reaction Mo(PhEt)* → Mo* + PhEt* on Mo(111), PhEt: ethylbenzene; r2SCAN+rVV10//rev-vdW-DF2 (remark: this method puts whole depositions too far uphill); reaction energy (each species adsorbed separately): 0.53 eV
reaction Ru(Cp)* → Ru(cyclo[CCHCHCHCH])* + H* on Ru(10-15); RPBE//rev-vdW-DF2 (remark: this method puts whole depositions too far uphill); reaction energy (each species adsorbed separately): 0.25 eV
reaction SiH₄* + F* → SiH₃* + HF* on Si-terminated tetragonal MoSi₂(112); rev-vdW-DF2 (remark: not checked against measurements); reaction energy (each species adsorbed separately): 0.90 eV
amorphous SiO₂ with 4.1×10¹⁴ OH/cm², reaction O-H* + O-TaCl4* → (O)2TaCl3* + HCl (later ligand exchange; following O-H* + TaCl5 → O-TaCl4* + HCl; the grafted Ta is bonded to one O and one OH of the surface), 1.45 nm² cell; HSE06-D3(BJ)//r2SCAN+rVV10 (remark: not checked against measurements; one patch of a glass that a learned potential made); reaction energy (to the separated products): 0.81 eV; reaction energy (to the separated products, at the best site found): 0.68 eV; reaction energy (to the adsorbed products, before desorption): 0.40 eV; desorption energy of the gaseous product: 0.41 eV
the reaction CH2CCH* → CH2C* + CH* on Al/Rh-terminated RhAl(110); optB88-vdW//rev-vdW-DF2 (remark: not checked against measurements); reaction energy (each species adsorbed separately): 1.01 eV
adsorbate-free monoclinic HfO₂(1̄11), reaction Hf(NEtMe)4 → Hf(NEtMe)3* + NEtMe* (dissociative adsorption), 1.31 nm² cell; HSE06-D3(BJ)//r2SCAN+rVV10 (remark: not checked against measurements); reaction energy (from the separated reactants to the product): -3.73 eV; reaction energy (from the separated reactants to the product, at the best site found): -4.50 eV
the reaction cyclo[C(CH2CH3)(O)CHCHCHCH]* + O* → cyclo[C(CH2CH3)(O)CHCCHCH]* + OH* on Ir(211); r2SCAN+rVV10//rev-vdW-DF2 (remark: not checked against measurements); reaction energy (each species adsorbed separately): 0.72 eV
*CF₃ → *CF₂ + *F over W(110); RPBE//rev-vdW-DF2 (remark: not checked against measurements); reaction energy (each species adsorbed separately): -0.83 eV